Simulation summary

compound  case  theory  remark  result
Mo(110)-(2×1)-O (θ = 1/2, 3-fold hollow sites)  surface O atom (bonded to 3 Mo, and to Si of the adsorbate; 0.3 Å above the adsorbate-free surface's top heavy atom) beside reacted SiHMe3 (split into C3H9Si (on O) and H (on Mo)), adsorbed at a surface density of 0.89 × 10¹⁴ per cm²  PBEsol ΔSCF on r2SCAN+rVV10 geometries  its lab check passed, but had no case like this; other products may be lower  O 1s binding energy (referenced to the Fermi level, calibrated to one measured line) 531.57 eV
hydroxylated wurtzite ZnO(0001), with 5.6 bridging OH per nm²  surface O atom (bonded to H and Zn; accepting an H bond from O; 0.6 Å above the adsorbate-free surface's top heavy atom) beside intact adsorbed acetic acid, coverage 0.92 per nm²  PBEsol ΔSCF on r2SCAN+rVV10 geometries  the slab has an unscreened polarization field; the slab's own field lowers the top's lines by roughly 0.2 eV against the substrate's; at best metastable, as a reacted form is lower; a bond of the surface opens  binding energy E_b of the oxygen 1s level with respect to the vacuum level of the surface without adsorbates (calibrated to one measured line) 534.34 eV; O 1s relative binding energy (substrate line set to zero) 0.81 eV
hydroxylated monoclinic HfO2(-111), with 2.3 terminal OH and 2.3 bridging OH per nm²  surface O atom (bonded to 3 Hf, and to Mo of the adsorbate; 1.1 Å below the adsorbate-free surface's top heavy atom) beside the adsorbed product of the step O-H* + MoOCl4 → O-MoOCl3* + HCl, coverage 0.76 per nm²  HSE06 ΔSCF on r2SCAN+rVV10 geometries  its lab check passed, but had no case like this; the product may have lower forms  binding energy E_b of the oxygen 1s level with respect to the vacuum level of the surface without adsorbates (calibrated to one measured line) 535.27 eV; O 1s relative binding energy (substrate line set to zero) 0.07 eV
a-SiO₂ functionalized with OH at 4.1 groups/nm²  surface O atom (bonded to H and Si, and to In of the adsorbate; donating an H bond to O; 1.3 Å below the adsorbate-free surface's top heavy atom) beside intact adsorbed InMe3, adsorbed at a surface density of 0.69 × 10¹⁴ per cm²  HSE06 ΔSCF on r2SCAN+rVV10 geometries  its lab check passed, but had no case like this; one small patch, and a learned potential made the glass; the surface is metastable, as it has a lower form  binding energy E_b of the oxygen 1s level with respect to the vacuum level of the surface without adsorbates (calibrated to one measured line) 538.79 eV; O 1s relative binding energy (substrate line set to zero) 0.62 eV
a-Al₂O₃ functionalized with OH at 7.2 groups/nm²  surface O atom (bonded to H and 2 Al; donating an H bond to O; 2.5 Å below the adsorbate-free surface's top heavy atom) beside intact adsorbed InMe3, adsorbed at a surface density of 0.90 × 10¹⁴ per cm²  r2SCAN ΔSCF on r2SCAN+rVV10 geometries  its lab check passed, but had no case like this; one small patch, and a learned potential made the glass; the surface is metastable, as it has a lower form; at best metastable, as a reacted form is lower; a bond of the surface opens  binding energy E_b of the oxygen 1s level with respect to the vacuum level of the surface without adsorbates (calibrated to one measured line) 537.78 eV; O 1s relative binding energy (substrate line set to zero) 1.75 eV; O 1s CLS in the initial-state approximation, relative to the substrate peak 1.27 eV; O 1s XPS shift due to final-state effects, measured from the substrate's own peak 0.48 eV
adsorbate-free In₂O₃(111) in the bixbyite structure  surface O atom (bonded to In, and to Mo of the adsorbate; 1.1 Å above the adsorbate-free surface's top heavy atom) beside the adsorbed product of the step MoO2Cl2 → MoO2Cl* + Cl*, adsorbed at a surface density of 0.56 × 10¹⁴ per cm²  r2SCAN ΔSCF on r2SCAN+rVV10 geometries  its lab check passed, but had no case like this; the product may have lower forms  binding energy E_b of the oxygen 1s level with respect to the vacuum level of the surface without adsorbates (calibrated to one measured line) 536.49 eV; O 1s relative binding energy (substrate line set to zero) 1.55 eV; O 1s CLS in the initial-state approximation, relative to the substrate peak 1.29 eV; O 1s XPS shift due to final-state effects, measured from the substrate's own peak 0.26 eV
Si₀.₅Ge₀.₅(100) with OH and H coadsorbed at the Si and Ge sites, respectively, of every dimer, on alternate sides of the row  O atom (bonded to 2 Si of the surface; accepting an H bond from O) of reacted H2O2 (split into O (on Si), OH (on Si) and H2O (with OH from the slab, with no bond to the surface)), adsorbed at a surface density of 0.82 × 10¹⁴ per cm²  HSE06 ΔSCF on r2SCAN+rVV10 geometries  one random arrangement of the alloy; other products may be lower  binding energy E_b of the oxygen 1s level with respect to the vacuum level of the surface without adsorbates (calibrated to one measured line) 535.78 eV
bare anatase TiO2(001)  -  HSE06 ΔSCF on r2SCAN+rVV10 geometries  the real surface's full reconstruction is left out  interior O 1s BE (depth ≈ 4 Å, vs. E_vac, one-point calibration to experiment) 535.13 eV
amorphous InGaZnO4 with 6.9 OH per nm²  surface O atom (bonded to Ga, and to Si of the adsorbate; 0.4 Å below the adsorbate-free surface's top heavy atom; one of 2 alike) beside the adsorbed product of the step O-H* + O-Si(SiCl3)Cl2* → (O)2Si(SiCl3)Cl* + HCl (earlier: Si2Cl6 binds at O-H and loses Cl as HCl; SiCl3 = trichlorosilyl), coverage 0.86 per nm²  HSE06 ΔSCF on r2SCAN+rVV10 geometries  its lab check passed, but had no case like this; one small patch, and a learned potential made the glass; the surface is metastable, as it has a lower form; the product may have lower forms  binding energy E_b of the oxygen 1s level with respect to the vacuum level of the surface without adsorbates (calibrated to one measured line) 536.00 eV; O 1s relative binding energy (substrate line set to zero) 1.47 eV
bare, unpassivated NiSi(010) (space group No. 62, Pnma setting, b shortest)  O atom (in C5CrO5; bonded to C, and to Si of the surface) of reacted Cr(CO)6 (split into C5CrO5 (on Ni and Si) and CO (on Ni)), adsorbed at a surface density of 0.89 × 10¹⁴ per cm²  PBEsol ΔSCF on r2SCAN+rVV10 geometries  its lab check passed, but had no case like this; the thin slab distorts; the surface is metastable, as it has a lower form; other products may be lower  O 1s binding energy (referenced to the Fermi level, calibrated to one measured line) 533.28 eV
surface-fluorinated rutile GeO₂(110) (5.6 F_t and 5.6 F_br per nm²)  surface O atom (bonded to 3 Ge; 3.7 Å below the surface's top heavy atom; one of 6 alike)  PBEsol ΔSCF on r2SCAN+rVV10 geometries  its lab check passed, but had no case like this  O 1s core-electron binding energy (CEBE) relative to vacuum after calibration to a single measured line 539.06 eV; O 1s relative binding energy (substrate line set to zero) -0.14 eV
adsorbate-free Cu(111)  O atom (bonded to 2 H, and to Cu of the surface) of intact adsorbed H2O, adsorbed at a surface density of 1.14 × 10¹⁴ per cm²  r2SCAN ΔSCF on r2SCAN+rVV10 geometries  -  O 1s binding energy (referenced to the Fermi level, calibrated to one measured line) 533.23 eV
OH-terminated m-ZrO₂(1̄11) (4.5 bridging OH nm⁻²)  surface O atom (bonded to 2 H and Zr; donating 2 H bonds to O; 0.6 Å above the adsorbate-free surface's top heavy atom) beside reacted HCOOH (split into CHO2 (on Zr) and H (on O)), adsorbed at a surface density of 0.75 × 10¹⁴ per cm²  HSE06 ΔSCF on r2SCAN+rVV10 geometries  its lab check passed, but had no case like this; other products may be lower  binding energy E_b of the oxygen 1s level with respect to the vacuum level of the surface without adsorbates (calibrated to one measured line) 537.98 eV; O 1s relative binding energy (substrate line set to zero) 3.35 eV
bare C54-TiSi2(001)  O atom (bonded to C, and to Ti of the surface) of intact adsorbed CO, coverage 0.64 per nm²  PBEsol ΔSCF on r2SCAN+rVV10 geometries  its lab check passed, but had no case like this; the thin slab distorts; the surface is metastable, as it has a lower form  O 1s binding energy (referenced to the Fermi level, calibrated to one measured line) 530.79 eV
Si(100)-(2×1) slab with one OH at the same end of every dimer in a row and one H at the opposite end  O atom (in a molecule with no bond to the surface; bonded to H and C; accepting an H bond from O, donating an H bond to O) of intact adsorbed MeOH, adsorbed at a surface density of 0.85 × 10¹⁴ per cm²  r2SCAN ΔSCF on r2SCAN+rVV10 geometries  -  binding energy E_b of the oxygen 1s level with respect to the vacuum level of the surface without adsorbates (calibrated to one measured line) 537.36 eV
adsorbate-free Ru(0001)  O atom (in C4H11OSi; bonded to C and Si) of reacted SiMe3(OEt) (split into C4H11OSi (on Ru) and CH3 (on Ru)), adsorbed at a surface density of 0.99 × 10¹⁴ per cm²  PBEsol ΔSCF on r2SCAN+rVV10 geometries  its lab check passed, but had no case like this; other products may be lower  O 1s binding energy (referenced to the Fermi level, calibrated to one measured line) 531.36 eV
gaseous carbon monoxide (CO)  O atom (bonded to C), single molecule in vacuum  PBEsol ΔSCF on r2SCAN+rVV10 geometries  -  O 1s core-electron binding energy (CEBE) relative to vacuum after calibration to a single measured line 542.74 eV; O 1s BE shift from O with 2 bonded H neighbors in H₂O vapor 2.84 eV
adsorbate-free Ir(111)  O atom (bonded to N) of intact adsorbed NO, adsorbed at a surface density of 0.98 × 10¹⁴ per cm²  r2SCAN ΔSCF on r2SCAN+rVV10 geometries  -  O 1s binding energy (referenced to the Fermi level, calibrated to one measured line) 530.45 eV
TiN(111)/orthorhombic Hf₀.₅Zr₀.₅O₂/TiN(111) stack with 5.6 additional O atoms per nm²  O atom (bonded to 3 Ti at 2.08 to 2.16 Å, 1 Al at 2.11 Å and 1 Hf at 2.15 Å; bonded to the added Al; 1.2 Å outside the electrode's outer plane that the polarization points towards) at Al on N's site (in the electrode's outer plane that the polarization points towards) in a stack  LAK ΔSCF on r2SCAN geometries  atoms' shifts narrowly missed their lab check; one small model of the interface; the oxide has a head-to-head domain wall; includes a wider rearrangement of the stack; atoms move off their sites; the oxide's binding energies are probably too high  O 1s binding energy relative to the Fermi level, calibrated to one measured line 531.79 eV
metal-insulator-metal stack of monoclinic (010) ZrO₂ with (001) TiN electrodes and an additional oxygen dose of 5.5 × 10¹⁴ atoms/cm²  O atom (bonded to 3 Zr at 2.08 to 2.16 Å; 4.2 Å into the monoclinic ZrO2(010) from the electrode's outer plane) in a stack  r2SCAN ΔSCF  atoms' shifts narrowly missed their lab check; one small model of the interface; the oxide's binding energies are probably too high  O 1s binding energy relative to the Fermi level, calibrated to one measured line 530.20 eV
clean (010) surface of β-Ga₂O₃  O atom (in ClMoO2; bonded to Mo) of the adsorbed product of the step MoO2Cl2 → MoO2Cl* + Cl*, adsorbed at a surface density of 0.73 × 10¹⁴ per cm²  r2SCAN ΔSCF on r2SCAN+rVV10 geometries  its lab check passed, but had no case like this; the surface is metastable, as it has a lower form; the product may have lower forms; less sure, as electrons probably drifted into a level that the hole pulls down  binding energy E_b of the oxygen 1s level with respect to the vacuum level of the surface without adsorbates (calibrated to one measured line) 537.35 eV; O 1s relative binding energy (substrate line set to zero) 1.01 eV; O 1s XPS shift due to final-state effects, measured from the substrate's own peak -0.53 eV
Ge(100)-(2×1) slab with one OH at the same end of every dimer in a row and one H at the opposite end  surface O atom (bonded to H and Ge; level with the surface's top heavy atom; one of 4 alike)  PBEsol ΔSCF on r2SCAN+rVV10 geometries  -  O 1s core-electron binding energy (CEBE) relative to vacuum after calibration to a single measured line 536.06 eV